Au1 Cs2 F6 Pb1 in Fm-3m by DFT (r2SCAN) => average DOS within approximately ±0.2 eV of the Fermi level 0.171 states/eV per atom